Computed values

Formula & Space group & Theory & Result \\
\hline
LiCuGa2S4 & Ama2 & DFT (PBEsol) & D_calc 3.737 g/cc; unit-cell edge length a 7.504 Å; lattice constant b 7.561 Å; c-axis length 10.59 Å \\
PtHg2 & P4/mmm & PET-MAD-S 1.6 (machine-learned potential) & softest optical mode frequency at q = 0 (negative if unstable) 51.65 1/cm \\